Computed values

We ran r²SCAN+D3(BJ) on Al3GaS6 (Cm) (remark: doubtful: it includes the strain energy of another functional's geometry) and found that its formation energy is -1.17 eV per atom. We ran PET-OMat-S (machine-learned potential) on Zr3Ir (No. 223) and found that its formation energy is -0.47 eV per atom. We ran SOGGA on FrAgSnCl4F2 (No. 5) and found that its formation energy is -1.52 eV per atom. We ran MACE-MPA-0 (machine-learned potential) on Ir2PdGa3 (P4/mmm) and found that its formation energy is -0.45 eV per atom. When BiSb5Se9 (No. 8) is calculated with r²SCAN+D3(BJ), the formation energy is -0.30 eV per atom. We ran PBEsol on CuAg3Zn2Ge2Se8 (No. 5) and found that its formation energy is -0.27 eV per atom. When LaRuGe (P4/nmm) is calculated with PBEsol, the formation energy is -0.69 eV per atom. When ZrTiAs2 (P63mc) is calculated with LDA (remark: doubtful: it includes the strain energy of another functional's geometry), the formation energy is -1.12 eV per atom. We ran r2SCAN on ordered Ba1.5Sr1.5Au2Zn2As4 (No. 12) (remark: doubtful: it includes the strain energy of another functional's geometry) and found that its formation energy is -0.93 eV per atom. We ran HSE06 on PbSb2O6 (P-31m) and found that its formation energy is -1.45 eV per atom. When half-Heusler ScNiSb is calculated with LDA (remark: doubtful: it includes the strain energy of another functional's geometry), the formation energy is -0.98 eV per atom. When CdZn5Te6 (No. 8) is calculated with r²SCAN+D4 (remark: doubtful: it includes the strain energy of another functional's geometry), the formation energy is -0.54 eV per atom. When AgZn2 (No. 194) is calculated with HSE06, the formation energy is -0.04 eV per atom. When Ba2ZnAsSb (No. 11) is calculated with PBEsol, the formation energy is -0.88 eV per atom. We ran LDA on AgAu3In8 (P422) and found that its formation energy is -0.16 eV per atom. When Cs2BaSn2S4 (C2/m) is calculated with HSE06, the formation energy is -1.17 eV per atom. When ScRu2Ga2 (No. 127) is calculated with HSE06 (remark: doubtful: it includes the strain energy of another functional's geometry), the formation energy is -0.63 eV per atom. When Ba3Mg3CdAu4 (No. 8) is calculated with r2SCAN, the formation energy is -0.63 eV per atom. We ran PBEsol on W4B3 (No. 12) and found that its formation energy is -0.27 eV per atom. When ZrNiAuAl (No. 164) is calculated with SevenNet-0 (machine-learned potential), the formation energy is -0.60 eV per atom. We ran HSE06 on Na7Ag5Sb4O16 (P2) and found that its formation energy is -1.25 eV per atom. We ran PBEsol on Ba2In5Ga3 (P-4m2) and found that its formation energy is -0.42 eV per atom. When a sheet of In2Sb4Te9 (Cm) (1 layer) is calculated with r²SCAN+D3(BJ), the formation energy is -0.15 eV per atom. We ran vdW-DF-C09 on La2AuSb4 (No. 115) (remark: doubtful: it includes the strain energy of another functional's geometry) and found that its formation energy is -0.78 eV per atom.